compound; case; method; remark; result
the aqueous cleavage of the Al-N bond of AlF2(H2O)-NHAl(OH)2(H2O) (a cluster model of AlN) by OH⁻; 3 further explicit waters, etchant at 1 mol/L, hydrolysis; PBE0-D3(BJ)/SMD//B3LYP-D4; "this method missed its lab check; the metal has fewer neighbors than in many solids, so may react far more easily than its film; the metal may hold too few waters; ωB97M-V's barriers on metals are below measured ones; forms with a further bridge, which can be much lower, were left out"; "ΔG‡ at 25 °C (maximum rise in G from the reactants or any prior minimum) 37.3 kJ/mol; log10 k (Eyring, per bond, k in s⁻¹, 25 °C, 1 M etchant) 6.3"
θ-aluminum oxide; interstitial H atom adjacent to a Hf dopant on an Al site, charge +1, spin 1/2, on the Al site with 6 O at a mean 1.93 Å, about Cs symmetry, nucleus: H with 1 O at 1.09 Å and 1 Hf at 2.48 Å, part of the defect and with the most spin; PBEsol on HSE06 geometries; this charge is never the stable one; "A_iso(¹H) 140 MHz; ¹H dipolar hyperfine coupling T (A∥ = a_iso + 2T) 23.1 MHz; Voronoi atomic spin population ρ 0.324 electrons"
AlN in the flat-layer P6_3/mmc-type hexagonal structure (planarity imposed), with Ga on 12.5% and Gd on 12.5% of cation sites; 0 GPa, Al36Ga6Gd6N48 quasirandom supercell, single configuration; r²SCAN; "the same calculation in HSE06 missed its lab check; 4f levels left out"; calculated energy gap (counting any defect levels) 2.67 eV
short-circuited ZrN(111)/ZnO(0001)/ZrN(111) capacitor with a wurtzite film and N-terminated electrodes; thickness: 8 cation planes, electrodes: ZrN (B1) strained to the film, model: abrupt single-domain, plane numbering: along P; r²SCAN+rVV10; not checked against measurements; "local density of states at the Fermi energy in cation plane 1 0.29 per eV per cation; local density of states at the Fermi energy in cation plane 2 0.066 per eV per cation; local density of states at the Fermi energy in cation plane 3 0.0082 per eV per cation; local density of states at the Fermi energy in cation plane 4 0.00078 per eV per cation; local density of states at the Fermi energy in cation plane 5 0.00011 per eV per cation; local density of states at the Fermi energy in cation plane 6 0.00012 per eV per cation"
zincite (zinc oxide); S dopant on an O site, trigonal C_3v center, charge q = 0; RPBE at r²SCAN's lattice; -; average distance between the defect S atom and 4 neighboring Zn atoms 2.236 Å
β-silicon carbide; Si vacancy adjacent to a N dopant on a C site, 3C polytype, charge -1, C3v symmetry, atom: the defect's N, with 3 Si as neighbours; r²SCAN; -; "highest single-atom vibrational wavenumber with all other atoms frozen 747 1/cm; Einstein wavenumber along the intermediate principal axis (all other atoms fixed) 745 1/cm; lowest principal Einstein frequency of the atom with the rest of the lattice held fixed 470 1/cm"
CH4 adsorbed on bare amorphous HfO2; coverage 0.84 per nm², intact; ωB97M-V//r²SCAN+rVV10; "not checked against measurements; one small patch, and a learned potential made the glass"; electronic adsorption energy ΔE_ads, exothermic negative -0.47 eV
Al0.75Sc0.25N in the flat-layer P6_3/mmc-type hexagonal structure (planarity imposed), with Zn on 2.08% and Hf on 2.08% of cation sites; 0 GPa, Al34Sc12HfZnN48 quasirandom supercell, single configuration; DFT-LDA; not checked against measurements; "a 3.383 Å; c-axis length 4.231 Å"